DFT results

At the HSE12s level, RbCrVCl6 [P312] shows a net spin moment of 0.67 μB/atom.
According to AM05, the ScVO₃(11-20) surface [No. 148] (film 10.3 angstroms in thickness) has a net spin moment of 0.40 μB/atom.
At the r2SCAN level, Mn₄Ru₄Rh₄Si₃Ge [No. 215] shows a net spin moment of 1.02 μB/atom.
According to r2SCAN, a (11-20)-oriented film of Co₂Ni₇ (≈8-Å-thick layer, film plane {211} in the underlying cubic frame) has a net spin moment of 1.02 μB/atom.
At the PBEsol level, the (110) surface of CrMn2Co [P4/mmm] (8.1 Å film) (remark: doubtful) shows a net spin moment of 1.18 μB/atom.
According to DD-PBE0, ZnVO₃ [No. 63] has a net spin moment of 0.20 μB/atom.
According to HSE06, the (101) surface of BaMn2Bi2 [I4/mmm] (4.3 Å film) (remark: not the ground state) has a net spin moment of 1.97 μB/atom.
According to PBEsol, the Sr₂CuOsO₆(100) surface [No. 87] (film 5.3 angstroms in thickness) has a net spin moment of 0.10 μB/atom.
At the optPBE-vdW level, Co₆Ge₂Si [No. 189] shows a net spin moment of 0.60 μB/atom.
At the r2SCAN level, Fe₁₃In₃ [No. 38] shows a net spin moment of 2.17 μB/atom.
According to PBEsol, MnPd₄Pt [No. 12] (remark: not the ground state) has a net spin moment of 0.77 μB/atom.
At the PBEsol+U level, the melilite-type Ba₂CuGe₂O₇(100) surface (film 4.2 angstroms in thickness) shows a net spin moment of 0.08 μB/atom.
At the r2SCAN+rVV10 level, the PtNi₃(10-10) surface [No. 166] (film 6.0 angstroms in thickness) shows a net spin moment of 0.74 μB/atom.
According to HSEsol, the NbMoCo₄(10-10) surface [No. 164] (film 12.1 angstroms in thickness) (remark: doubtful) has a net spin moment of 1.30 μB/atom.
According to r2SCAN, the MnPd₄(001) surface [No. 87] (film 7.8 angstroms in thickness) (remark: not the ground state) has a net spin moment of 1.05 μB/atom.
According to PBEsol, RbMgCrBr₆ [No. 149] has a net spin moment of 0.33 μB/atom.
According to PBEsol+SOC, HfVSn₂O₈ [No. 71] has a net spin moment of 0.08 μB/atom.
At the PBEsol+SOC level, RbNiBr₃ [No. 194] (remark: not the ground state) shows a net spin moment of 0.40 μB/atom.
At the r2SCAN+rVV10 level, the (010) surface of RuNi5 [Pmmn] (11.2 Å film) shows a net spin moment of 0.94 μB/atom.
At the r2SCAN level, the CoNiCu₃(110) surface [No. 107] (film 3.5 angstroms in thickness) shows a net spin moment of 0.55 μB/atom.
At the r2SCAN level, LaCo₄Si [No. 65] shows a net spin moment of 0.71 μB/atom.
At the r2SCAN+rVV10 level, WCo [R-3m] shows a net spin moment of 0.79 μB/atom.
According to WC, the ScVFe₂(110) surface [No. 123] (film 6.2 angstroms in thickness) (remark: doubtful) has a net spin moment of 0.39 μB/atom.
At the AM05 level, a (001)-oriented film of CoNi₂ (thickness ≈ 10 Å) shows a net spin moment of 1.05 μB/atom.